Calculated properties

According to r²SCAN, Ca2Ni4Ga3Si in P-4m2 has a logarithmic volume derivative of the magnetic moment of 3.00 and a bulk modulus of 100 GPa.
According to r²SCAN, tetragonal La2MnIr4Ga3 in P-4m2, #115 has a logarithmic volume derivative of the magnetic moment of 0.49 and a bulk modulus of 139 GPa.